DD-RSH-CAM predicts that substitutional Ce on the Mo site (Ce_Mo) in hexagonal MoTe2 has a nearest-neighbour Ce–Te distance, charge state 0 of 2.93 Å, a displacement of Ce from the lattice site in charge state 0 of 0.03 Å, a nearest-neighbour Ce–Te distance, charge state -1 of 2.91 Å, a displacement of Ce from the lattice site in charge state -1 of 0.00 Å, a nearest-neighbour Ce–Te distance, charge state -2 of 2.91 Å and a displacement of Ce from the lattice site in charge state -2 of 0.00 Å.